Calculated properties

neutral Si–N hydrolysis of SiF₃-N(SiH₃)₂ (Si3N4 cluster model) in water, 4 further explicit waters, in pure water, associative path | ωB97M-V/SMD//B3LYP-D4 (remark: this method missed its lab check; the change with temperature is unreliable; ωB97M-V's Si-N barriers are far below those from measured etch rates) | largest free energy barrier at 80 °C measured from the reactants or any preceding minimum: 43.7 kJ/mol | log10 of the per-bond transition state theory rate in s⁻¹ at 80 °C in pure H2O: 6.4 | largest free energy barrier at 160 °C measured from the reactants or any preceding minimum: 61.0 kJ/mol | log10 of the per-bond transition state theory rate in s⁻¹ at 160 °C in pure H2O: 5.6
non-crystalline LaAlO₃, one He atom | transition-state theory on rev-vdW-DF2 on r²SCAN+rVV10 geometries (remark: not checked against measurements; a learned potential made the glass; uncertain by an order of magnitude or more; a real film may be far more permeable; in some cells the top is approximate, as no saddle converged) | log10 of the permeability coefficient in mol/(m·s·Pa) at infinite dilution and 25 °C, median over 5 simulation cells: -34.5 | log10 of the permeability coefficient in mol/(m·s·Pa) at infinite dilution and 200 °C, median over 5 simulation cells: -26.7 | log10 of the permeability coefficient in mol/(m·s·Pa) at infinite dilution and 400 °C, median over 5 simulation cells: -22.7
gas-phase abstraction Rh(MeCp)(chd) + Cl → Rh(cyclo[CH2CHCHCHCHCH])(MeCp) + HCl, chd: 1,3-cyclohexadiene | ωB97X-D3(BJ) | change in entropy from reactants to products at 298 K and 1 bar: 36.3 J/(mol K) | ZPE contribution to the enthalpy of reaction: -17.7 kJ/mol
the reaction Al(CH3CH(CH2)CH3)2(acac)* → Al(CH3CH(CH2)CH3)(acac)* + CH3CH(CH2)CH3* on Al/Cu-terminated θ-CuAl2(101), acac: acetylacetonate | optB88-vdW//rev-vdW-DF2 (remark: this method puts whole depositions too far uphill) | reaction energy relative to isolated adsorbed species, without coadsorbate interactions: -0.71 eV
reaction of adsorbed NH₃ with adsorbed oxygen to form adsorbed NH₂ and adsorbed OH on Al/Cu-terminated η2-CuAl(001), with cell axes ordered b < c < a | harmonic transition-state theory on optB88-vdW//rev-vdW-DF2 (remark: the same calculation in rev-vdW-DF2 missed its lab check on barriers) | base-10 logarithm of the per-site reverse rate constant in s⁻¹ at 300 °C and unit coverages: 10.9
wurtzite BeO alloyed with Mg at 4.17% of the cation sites, stress-free, one quasi-random Be46Mg2O48 cell, uniform polarization reversal through the layered hexagonal structure | HSE06 on r²SCAN+rVV10 geometries (remark: not checked against measurements) | polarisation switching barrier: 259.3 meV per formula unit
gaseous Hf(SiCl3)(NMe2)3, name: tris(dimethylamido)(trichlorosilyl)hafnium | binary-encounter-Bethe (BEB) theory on Hartree-Fock orbitals with an ωB97M-V threshold (remark: not checked against measurements) | electron-impact total ionization cross section (TICS) at 10 eV: 0.616 Å² | electron-impact total ionization cross section (TICS) at 12 eV: 1.94 Å² | electron-impact total ionization cross section (TICS) at 15 eV: 5.50 Å² | electron-impact total ionization cross section (TICS) at 20 eV: 13.9 Å² | electron-impact total ionization cross section (TICS) at 30 eV: 26.3 Å² | electron-impact total ionization cross section (TICS) at 50 eV: 36.6 Å²
clean Cu₂O(111), surface Cu atom (bonded to O; 1.1 Å below the adsorbate-free surface's top heavy atom; one of 4 alike) beside reacted 1,3-dimethylimidazol-2-ylidene (turned into C5H8N2O (with O from the slab, with no bond to the surface)), coverage 0.81 per nm² | r²SCAN ΔSCF on r²SCAN+rVV10 geometries (remark: its lab check passed, but had no case like this; another termination may be more stable; the surface is metastable, as it has a lower form; includes a rearrangement of the slab; other products may be lower; less sure for a transition metal in a compound) | Cu 2p3/2 binding energy shift relative to the substrate peak: 0.18 eV | initial-state contribution to the substrate-referenced copper 2p3/2 binding-energy shift: 0.14 eV | final-state component of the Cu 2p3/2 CLS (referenced to the substrate line): 0.04 eV
gas-phase dissociative ionization e⁻ + YCp2H → YCpH⁺ + Cp + 2 e⁻ | PBE0-D3(BJ)//ωB97X-D3(BJ) (remark: not checked against measurements) | 0 K thermochemical threshold energy: 9.88 eV
non-crystalline In-Ga oxide of metal composition In:Ga = 2:1, Ga atom (bonded to 5 O; 2.29 Å from the defect) at an O vacancy (charge 0; the missing O was bonded to 2 In and 2 Ga; nearest metals In at 1.8 Å, Ga at 1.8 Å, In at 2.1 Å, Ga at 2.3 Å and Ga at 3.7 Å) | DFT-r2SCAN (remark: such values missed their lab check; a learned potential made the glass) | NQCC C_Q for Ga-71: 16.7 MHz | η_Q: 0.85
bare W(110), N atom (in C8H21N2Si; bonded to 2 C and Si, and to W of the surface) of reacted SiH2(NEt2)2 (split into C8H21N2Si (on W) and H (on W)), coverage 0.67 per nm² | r²SCAN+rVV10 (remark: other products may be lower) | N-C bond length (min): 1.45 Å | largest bond length d(N–C): 1.49 Å | nitrogen–silicon bond length: 1.85 Å | distance from adsorbate N to the bonded surface W atom: 2.21 Å | height above the topmost non-hydrogen atom of the adsorbate-free surface: 2.3 Å
the gas-phase dissociation S(NMe2)2 → S(NMe2) + NMe2 | PBE0-D3(BJ)//ωB97X-D3(BJ) (remark: not checked against measurements) | bond dissociation energy D_0: 1.96 eV
cyclo[CCHCHCHCHCH]* + * → cyclo[CCCHCHCHCH]* + H* on Ti₅Si₃(0001) (Si/Ti-terminated) | harmonic transition-state theory on rev-vdW-DF2 (remark: this method missed its lab check on barriers; the program warned about an electronic state) | log10(k_1/s⁻¹), forward step, T = 200 °C: 8.2 | log10(k_1/s⁻¹), forward step, T = 300 °C: 9.1 | log10(k_1/s⁻¹), forward step, T = 400 °C: 9.7 | base-10 logarithm of the per-site reverse rate constant in s⁻¹ at 300 °C and unit coverages: -4.9
indium nitride in No. 186, Sc_In at the (10-10) IDB* inversion domain boundary, charge 0 | DFT-r2SCAN | scandium Bader net charge at the nearest site to the fault plane: 1.91 e | d_NN(Sc), site closest to fault plane: 2.102 Å | QTAIM charge of Sc at a site remote from the fault: 1.92 e | distance between Sc and its closest neighboring atom, far from the fault: 2.107 Å | relaxation volume Ω_rel in the bulk-like region distant from the fault: -2.5 Å³
Al₂SiO₅/GaN(0001) interface, N atom (bonded to 3 Ga at 1.85 to 1.86 Å; 0.0 Å from the defect's centre; 1.1 Å into the GaN from the interface at the N face (000-1) of GaN) at an N dangling bond (backed by three Ga) (charge -1; 1.1 Å into the GaN from the interface at the N face (000-1) of GaN) in a stack | r²SCAN ΔSCF on HSE06 geometries (remark: atoms' shifts narrowly missed their lab check; one small model of the interface) | ΔBE(N 1s) vs. the interior average of defect-free GaN: -1.65 eV
aqueous complexation of [Zr(OH)₂(H₂O)₆]²⁺ by C₄H₆O₅ yielding [Zr(C₄H₄O₅)(H₂O)₅]²⁺ + 3 H₂O, ligand, in any protonation state: L-malate | ωB97M-V/C-PCM//B3LYP-D4 with no outer waters (remark: not checked against measurements, and ωB97M-V/SMD's mean absolute error on binding constants is 9.3 log units) | log10(K_eq) at T = 25 °C: 3.8
β-Si₃N₄(0001) with NH₂ and NH coverages of 6.0 and 6.0 nm⁻², band of the antisymmetric Hf-N stretch of NH2 bonded to Hf (mixed with the rock of NH2 bonded to Hf; the lower in wavenumber of 2 such; one mode per cell) at the reacting site after the step N-H* + N-Hf(NH2)3* → (N)2Hf(NH2)2* + NH3 (earlier: HfCl4 binds at N-H and loses Cl as HCl, then NH3 replaces the grafted group's Cl with NH2, releasing HCl (three times)), 1.5 nm² cell | r²SCAN+rVV10 (remark: the product may have lower forms) | average length of the stretching bonds: 2.098 Å | Cartesian spring constant between the bonded atoms along the internuclear axis: 13.1 eV/Å² | contrib. of named motion to band: 51 %
rutile TiO₂ supercell (16 formula units) with 1 Ga substituting for Ti and 1 Cl for O, lowest arrangement found, stress-free, space group Cm, the ideal rutile cell's axes a ≤ b | DFT-PBEsol (remark: the same calculation in PBEsol on the r2SCAN+rVV10 structure missed its lab check; the rutile cell can't hold a distortion that may lower it) | optical relative permittivity parallel to a: 6.60 | b-axis optical permittivity: 6.60 | electronic (ion-clamped) permittivity along c: 8.08
amorphous In-Ga-Zn oxide (In:Ga:Zn = 1:4:1), O atom (bonded to 1 In, 1 Ga and 1 Zn at 1.84 to 2.26 Å), defect-free, quenched sample 5 | HSE06 on r²SCAN geometries (remark: such values missed their lab check; a learned potential made the glass) | C_Q(¹⁷O): 5.31 MHz
ditantalum silicide in No. 140, unsupported 1.16-nm-thick nanosheet with (110) faces, made, 11 atomic layers, both faces Ta-terminated and cut 0.75 Å above the next Si layer, 300 K, current along [001] | PBEsol + non-self-consistent spin-orbit coupling on rescaled r²SCAN geometries (remark: not checked against measurements) | Sharvin conductance per width G_Sh/W at a Fermi-level offset of -0.2 eV: 7.55 G₀/nm | Sharvin conductance per width G_Sh/W at a Fermi-level offset of -0.1 eV: 8.71 G₀/nm | Sharvin conductance per width G_Sh/W at a Fermi-level offset of +0.1 eV: 8.01 G₀/nm | Sharvin conductance per width G_Sh/W at a Fermi-level offset of +0.2 eV: 7.21 G₀/nm
antiparallel bilayer of GaSe-type AlSe on PtSe2 midway between AbC AccA and AbC BaaB stacking, sites lettered from the bottom, anions in capitals, strained to a common lattice | rev-vdW-DF2 (remark: not checked against measurements; sensitive to the choice of valence shells) | energy relative to AbC AccA stacking: 16.98 meV per unit cell | interlayer gap Δz between the interfacial atomic planes: 3.236 Å
silicon substituting for germanium in a free-standing black-phosphorus-like puckered GeS monolayer | r²SCAN+rVV10 (remark: an unsure charge correction; such values missed their lab check) | (0/2-) charge transition level above the VBM: 2.28 eV | (0/2-) charge transition level below the CBM: -0.30 eV | absolute (0/-2) transition level (vacuum level = 0): -3.05 eV
V_O with 2 N substituting for 2 adjacent O, near the amorphous SiO₂/amorphous InGaZnO₄ interface, 0.7 Å into the amorphous InGaZnO4 from interface 2 | TASK (remark: one site in one model; a metastable level in HSE06; its depth differs with its charge; the same calculation in HSE06 missed its lab check) | (-1/-2) charge transition level above the VBM of amorphous InGaZnO₄: 1.85 eV
one Pb atom on suspended single-layer 1H-MoS₂ with one O substituting for S on the upper side | RPBE on r²SCAN+rVV10 geometries (remark: the same calculation in r2SCAN+rVV10 missed its lab check) | E_sheet + E_free atom − E_sheet+atom at the most stable site: 0.58 eV | E_TS (through-sheet penetration, free atom = 0): 6.86 eV | energy relative to an adatom on the pristine sheet at its deepest site: 0.01 eV | energy at the through-sheet saddle point with respect to an adatom on the defect-free sheet: 7.45 eV
clean Co(0001), C atom (in C6H14N; bonded to 3 H and C; one of 4 alike) of the adsorbed product of the step SiH3(NiPr2) → SiH3* + NiPr2*, coverage 1.19 per nm² | RPBE ΔSCF on r²SCAN+rVV10 geometries (remark: not checked against measurements; the product may have lower forms) | C 1s binding energy shift with respect to C bound to 3 H and another C in gaseous SiH₃(NiPr₂) (adsorbate-free surface's work function added): -1.00 eV
amorphous phase of In-Ga-Zn-O with 5:1:3 cation stoichiometry, O atom (bonded to 2 In and 2 Zn; 3.54 Å from the defect) at interstitial H (charge +1; as a hydroxyl; nearest metals Zn at 2.4 Å, Ga at 2.4 Å, In at 2.4 Å, In at 2.5 Å and Zn at 2.6 Å) | HSE06 on r²SCAN geometries (remark: such values missed their lab check; a learned potential made the glass) | C_Q(¹⁷O): -2.07 MHz
bare GaN(10-10), ordered monolayer of the carboxylic acid C12H22O2 (R-COOH → RCOO* + H*, R = undec-10-enyl, H* on a surface anion), 3.04 molecules per nm², 1 per cell | optB88-vdW on rev-vdW-DF2 geometries (remark: this kind of calculation missed its lab check; such changes were mostly too negative) | work function change upon coating (vacuum level shift, no band bending): -1.12 eV
an In dangling bond (backed by two P and one O) near the interface of HfO2 on In-terminated InP(001), 0.9 Å into the InP from interface 2, the lower cation-terminated (001) face of InP against HfO2, total charge +1, reaction: In-H → bare In + H in a nearby bond | HISS (remark: one path at one site in one model; an end point may not be fully relaxed; more than one step, with one saddle converged; not checked against measurements) | relative energy of the transition state, referenced to the neutral passivated site and an InP VBM hole: 0.10 eV
CH₂C(O)CHC(O)O on the (100) surface of rhodium | RPBE//rev-vdW-DF2 (remark: the same calculation in rev-vdW-DF2 missed its lab check) | E_form (ref. CH₄(g), H₂O(g), H₂(g)): 6.44 eV
O vacancy occupied by a single H atom in amorphous In₂O₃, 150-atom cells, charge -1, with H bonded to In at 1.81 Å, In at 2.19 Å, and 2.50 Å from the nearest O | DFT-r2SCAN (remark: a learned potential made the glass; this method's wavenumbers just missed their lab check) | maximum harmonic vibrational wavenumber of H: 1390 cm⁻¹ | Q_B(H): -0.46 e
non-crystalline Ga-Zn oxide of metal composition Ga:Zn = 5:1, Ga atom (bonded to 4 O; to 5 O without the defect; 3.11 Å from the defect) at an O vacancy with one H 2.8 Å away (charge -1; as H on metal; the missing O was bonded to 3 Ga; the metals nearest to the vacant site are Ga at 1.5 Å, Ga at 1.6 Å, Ga at 2.3 Å, Ga at 2.9 Å and Ga at 3.1 Å) | LAK on r²SCAN geometries (remark: such values missed their lab check; a learned potential made the glass; metals trap two of the electrons) | NQCC C_Q for Ga-71: -20.4 MHz
OsAl in No. 221, Ir diffusion via vacancies, on Al's site, paired with a vacancy of Al | RPBE on r²SCAN geometries (remark: not checked against measurements; in the lowest pair an atom of Os has filled the Al vacancy and left its own site empty) | solute–vacancy binding energy (positive = attractive): 1.13 eV